Computed values

According to r²SCAN, neutral antisite Ag on the Cu sublattice (Ag_Cu) in Cu₂AgAu [Pmmm, #47] (32 atoms per supercell, pure elements as reference) has a formation enthalpy of 0.1 eV.